Simulation summary

LAK on r2SCAN geometries run on glassy InGaZnO4, O atom (neighbours Ga at 1.84 Å (which has 4 O), Zn at 1.92 Å (3 O), Zn at 1.94 Å (5 O); 2.42 Å from the defect) at interstitial H (charge 0; as H on metal; nearest metals Zn at 1.7 Å, Zn at 2.0 Å, Ga at 2.7 Å, Zn at 2.9 Å and In at 3.2 Å) (remark: a learned potential made the glass; this form is never the stable one in HSE06) finished: site-projected s spin magnetisation (PAW sphere) = 0.005 electrons, p-projected spin density integrated over the atomic PAW sphere = 0.137 electrons